First-principles data

SrCaCoN2 (C2/m); r²SCAN; average volume of strontium atoms by Bader partitioning: 19.2 Å³; average volume of calcium atoms by Bader partitioning: 14.0 Å³; average volume of cobalt atoms by Bader partitioning: 17.5 Å³; average volume of nitrogen atoms by Bader partitioning: 17.4 Å³
FeMoTe2 (P3m1); r2SCAN+rVV10; compression modulus: 43 GPa
Hf<sub>3</sub>PaLi<sub>4</sub>S<sub>8</sub> (No. 166); HSE06; calculated band-gap energy: 0.00 eV
Ti2FeCoPt2Al2 (P-4m2); r²SCAN; size of the Al NMR quadrupolar coupling C<sub>Q</sub>: 0.980 MHz; maximum aluminum nuclear quadrupole resonance (NQR) frequency: 0.271 MHz
PuCa<sub>2</sub>TlCl<sub>8</sub> (No. 10); r2SCAN+rVV10; mean atomic volume: 29.8 Å^3/atom
SnLi<sub>2</sub>Se<sub>3</sub> (No. 9); r2SCAN with spin–orbit coupling; r2SCAN E<sub>g</sub> w/ SOC: 1.64 eV
W<sub>3</sub>Si<sub>4</sub> (No. 139); r²SCAN; ρ × λ (worst axis): 40.1 ×10⁻¹⁶ Ω m²
Ca4RuO6 (R-3c); HSE06; calculated smallest direct gap: 1.94 eV